Task: estimate the DFT-r2SCAN result for Li$_{4}$HfS$_{4}$ (C2/m).
Answer: mean Bader basin volume (Li) 3.7 Å³, mean Bader basin volume (Hf) 12.2 Å³ and mean Bader basin volume (S) 34.2 Å³

Q: What does DFT-r2SCAN give for Ca$_{3}$Ga$_{9}$Al$_{2}$ (Immm)?
A: The mean Bader basin volume (Ca) is 14.0 Å³, the mean Bader basin volume (Ga) is 22.1 Å³ and the mean Bader basin volume (Al) is 15.7 Å³.

Q: What does r2SCAN+rVV10 give for β-GeSe2 (P21/c)?
A: The mean Bader basin volume (Ge) is 15.2 Å³ and the mean Bader basin volume (Se) is 36.0 Å³.

Q: What does DFT-r2SCAN give for BaYF5 (P4/mmm)?
A: The mean Bader basin volume (Ba) is 21.5 Å³, the mean Bader basin volume (Y) is 11.9 Å³ and the mean Bader basin volume (F) is 13.1 Å³.